Calculated properties

According to rev-vdW-DF2, a neutral Sc vacancy (VSc) (next to 2 C and 4 N) in tetragonal Sc$_5$CN$_4$ [I4/m, No. 87] (supercell of 30 atoms) has an average DOS within approximately ±0.4 eV of the Fermi level of 0.416 states/eV per atom.

At the PBEsol level, a (10-10)-oriented hexagonal TaCrAlC surface [P6$_3$mc, No. 186] (slab thickness = 5.1 Å) shows an average DOS within approximately ±0.2 eV of the Fermi level of 0.777 states/eV per atom and a largest single-site spin moment (m$_{max}$) of 1.323 μ_B.

According to PBEsol, the (110) surface of ScHfIrCu [F-43m] (4.5 Å film) has an electron work function of 3.66 eV.

According to PBEsol, CdSn4Se5 [I4/m] has an average volume per atom of 25.6 Å³ per atom.

At the r²SCAN+SOC level, a (11-20)-oriented rhombohedral Mg$_8$LaSb$_6$ surface [R-3, No. 148] (slab thickness = 8.1 Å) (remark: doubtful: it includes the strain energy of another functional's geometry) shows an E$_{surf}$ of 0.73 J/m^2.

At the PBEsol level, a neutral Pt-on-Y antisite in Y2Pt9Ag [P4/mmm] (24-atom cell, from the pure elements) (remark: doubtful) shows a formation energy E$_f$ of 4.24 eV.

According to PBEsol+DMFT, Ti2V3C4 [C2/m] has a maximum dynamically screened moment of a d shell in the paramagnetic state of 0.103 μ_B and a largest instantaneous d-shell magnetic moment of 1.733 μ_B.

According to PBEsol, the (10-10) surface of ThIrAl [P-62m] (18.5 Å film) has an average DOS within approximately ±0.2 eV of the Fermi level of 0.691 states/eV per atom.

According to LDA, a neutral S-on-Br antisite in ScBi2S4Br [C2/m] (48-atom cell, from the pure elements) (remark: doubtful: it includes the strain energy of another functional's geometry) has a formation energy E$_f$ of 2.70 eV.

At the PET-MAD-S 1.6+D3(BJ) (machine-learned potential) level, monoclinic Nb$_2$Sn$_3$S$_{10}$ [C2/m, No. 12] shows a K$_0$ of 35 GPa.

According to r2SCAN, a (110)-oriented tetragonal Nb$_5$Ru$_3$ surface [P4/mmm, No. 123] (slab thickness = 4.5 Å) has an E$_{surf}$ of 2.26 J/m^2.

At the HSE06 level, monoclinic Ag$_2$AlGaS$_2$Te$_2$ [C2, No. 5] shows an average nearest-neighbor distance around Ga (CN = 4) of 2.460 Å and an average nearest-neighbor distance around Al (CN = 4) of 2.440 Å.